Computed values

## aqueous [Ru(C3H3NS)(H2O)5]³⁺, octahedral, doublet, ligand bound by 1 ring N; ligand, in any protonation state: thiazole
B3LYP-D4/C-PCM with no outer waters results
r(Ru–N_ring): 2.026 Å
shortest Ru–O(aqua) bond length: 2.027 Å
longest Ru–water bond distance: 2.095 Å